Simulation summary

HSE run on α-Al2O3, neutral oxygen vacancy defect finished: energy of a vacancy of the most electronegative element = 7.13 eV, change of the net moment by a vacancy = 0.00 μB
r²SCAN run on Ba2 Hf1 La2 Mg3 Nd2 O18 Ta2 [P21/c], neutral oxygen vacancy defect (remark: 4f moments left out) finished: energy of a vacancy of the most electronegative element = 6.45 eV, change of the net moment by a vacancy = 0.00 μB